DFT results

freestanding (110)-oriented monoclinic Hf₀.₅Zr₀.₅O₂ (P21/c) thin film with a thickness of 8 cation layers, ordered in alternate Hf and Zr planes, both in-plane lattice constants strained by -1.5%, zero adsorbate coverage by r2SCAN+rVV10 (remark: not checked against measurements) => ECoN in cation layer 7 (numbered from the side with the higher vacuum level) 6.5, ECoN in cation layer 8 (numbered from the side with the higher vacuum level) 5.4